Q: What does r2SCAN+rVV10 give for C32H28Cl4CuN6O2 in P-1?
A: The ΔEf is -0.07 eV per atom.

Q: What does r2SCAN+rVV10 give for SrBi2Se4 in Cmcm?
A: The ΔEf is -0.97 eV per atom.

Q: What does r²SCAN give for Ba2Pb3O8 in C2/m?
A: The ΔEf is -1.69 eV per atom.

Task: estimate the r2SCAN+rVV10 result for GeH2SI2 in Cmc21.
Answer: ΔEf -0.18 eV per atom

Task: estimate the r²SCAN result for Zr5Co4Ru in P4/mmm.
Answer: ΔEf -0.39 eV per atom

Task: estimate the r²SCAN result for AuCu3-type HoGa3.
Answer: ΔEf -0.55 eV per atom

Q: What does r²SCAN give for MoNi6Sb in Pmm2?
A: The ΔEf is -0.03 eV per atom.

Task: estimate the r²SCAN result for SrMo2O4(PO4)2 in P21/c.
Answer: ΔEf -2.45 eV per atom

Q: What does r2SCAN+rVV10 give for BaAuSb in P63/mmc?
A: The ΔEf is -1.06 eV per atom.

Q: What does r2SCAN+rVV10 give for KIn2UCl8 in P2/m?
A: The ΔEf is -1.70 eV per atom.

Q: What does r2SCAN+rVV10 give for CoTa2Se5 in Cmcm?
A: The ΔEf is -0.79 eV per atom.

Task: estimate the r2SCAN+rVV10 result for RbCu2I3 in Pnma.
Answer: ΔEf -0.69 eV per atom